Computed values

Within evGW0@PBEsol, Cd6TiO8 in Fm-3m (at 2 GPa) is found to have a computed energy gap of 1.2 eV.
Within DFT (PBEsol), La2Ni4CuSi3 in No. 115 is found to have a computed energy gap of 0.0 eV.